DFT results

Compound  Symmetry  experimental value  Theory  Formation energy [eV per atom]
monoclinic Bi2CoO6Tc  P2_1/c  -  r²SCAN  -1.3
tetragonal Cs2F5Sb  I4mm  -  HSE06  -2.7
tetragonal CrO4Sc  I4_1/amd  -  r²SCAN  -2.7
monoclinic palladium chloride  C2/m  PdCl2 (phase not stated): formation enthalpy -173.18 kJ/mol, or -0.59828 eV/atom (298 K)  rev-vdW-DF2  -0.6
half-Heusler AuHoSn  -  -  r²SCAN  -1.0
hexagonal FeSb5Zr3  P6_3/mcm  -  r²SCAN  -0.3
tetragonal CoFeGaO4  P4_122  -  r²SCAN+U  -1.8
monoclinic vanadium(III) oxide  -  V2O3 (R-3c): formation enthalpy -296 kcal/mol (298 K)  r²SCAN+U  -2.5
trigonal GaLuO6Te  P312  -  r²SCANh  -2.2
hexagonal BeN4Si2Sr  P-62c  -  PBE  -1.2
orthorhombic ClF3Hf  Pnma  -  r²SCAN  -3.5
tetragonal lead(II) sulfide  P4/nmm  PbS (galena, Fm-3m): formation enthalpy -0.52 eV/atom (298 K)  r²SCAN+rVV10  -0.5